Computed values

m-hafnium dioxide, (010) slab, 10.4 Å thick layer
functional: DFT-r2SCAN
E_vac − E_VBM: 3.77 eV